KCo2Ge2 in I4/mmm | r2SCAN | largest atomic magnetic moment: 0.73 μB | volume magnetization μ_0M: 0.00 T | abs(P(E_F)): 0.00 % | E(lowest non-FM order) − E(FM): -5 meV per magnetic atom
AlSiCN in Pna2_1 | r2SCAN | enthalpy of formation: -0.84 eV atom⁻¹
CaCu3O4 in P4/mmm | r2SCAN+U | enthalpy of formation: -1.38 eV atom⁻¹
gallium(II) oxide in Pnnm | r2SCAN | compression modulus: 26 GPa
cubic Laves phase ScFe2, (110) surface plane | r2SCAN | surface energy γ: 2.07 J m-2
Zn2AuO3 in C2/m | r2SCAN | mass per unit volume: 8.24 g cm⁻³ | crystal binding energy relative to isolated atoms: 3.58 eV atom⁻¹
Ag2TiNbS4 in P3 | r2SCAN+rVV10 | enthalpy of formation: -1.03 eV atom⁻¹
BaBe5P4 in I-4m2 | r2SCAN | enthalpy of formation: -0.58 eV atom⁻¹
PaAs in Fm-3m | r2SCAN+rVV10 | G: 64 GPa | tensile modulus: 165 GPa
Y3FeO6 in Cmc21 | a test of r2SCAN+U's magnetic order (no splitting calculated) (remark: not an altermagnet) | mean AM spin splitting at the HSE06 level: 0.000 eV
Mg(CF4)3(PF6)2 in P1 | r2SCAN+rVV10 | mean atomic volume: 13.3 Å³/atom
SrCuO in P4/nmm | r2SCAN | mass per unit volume: 5.96 g cm⁻³ | energy relative to competing phases: 59 meV/atom | crystal binding energy relative to isolated atoms: 4.77 eV atom⁻¹ | DOS at the Fermi level: 0.12 per eV per atom
VAu in I41/amd | r2SCAN | largest atomic magnetic moment: 2.25 μB | volume magnetization μ_0M: 0.00 T | abs(P(E_F)): 0.00 % | E(lowest non-FM order) − E(FM): -92.8 meV per magnetic atom
Co3SnSi in P4/nmm | r2SCAN (remark: the magnetic order is undecided) | largest atomic magnetic moment: 1.95 μB | volume magnetization μ_0M: 0.71 T | abs(P(E_F)): 37 % | E(lowest non-FM order) − E(FM): 2 meV per magnetic atom
FeCo2Pd in P4/mmm | r2SCAN | net magnetization: 1.75 μB/atom
rhombohedral BiAlO3 | r2SCAN | enthalpy of formation: -2.26 eV atom⁻¹
LaCu4O4 in P4/mmm, no spin | r2SCAN+rVV10 | mean atomic volume: 14.6 Å³/atom
Be8SiC5 in I-4m2 | r2SCAN | enthalpy of formation: -0.21 eV atom⁻¹
Cs5Ca10Br2Cl2F21 in C2 | r2SCAN | mean atomic volume: 18.7 Å³/atom
Ta4Si in Cmmm | r2SCAN | mass per unit volume: 14.69 g cm⁻³ | energy relative to competing phases: 158 meV/atom | crystal binding energy relative to isolated atoms: 7.53 eV atom⁻¹ | DOS at the Fermi level: 0.81 per eV per atom
Ti2Co3Si in P6_3/mmc | r2SCAN (remark: the magnetic order is undecided) | largest atomic magnetic moment: 0.08 μB | volume magnetization μ_0M: 0.02 T | abs(P(E_F)): 8 % | E(lowest non-FM order) − E(FM): 0.0 meV per magnetic atom
ThVO4 in I41/amd | r2SCANh | mean atomic volume: 14.5 Å³/atom
YMoAlC in I4mm | r2SCAN | enthalpy of formation: -0.20 eV atom⁻¹
Ag2Be2SnS5 in P1 | r2SCAN+rVV10 | mean atomic volume: 19.4 Å³/atom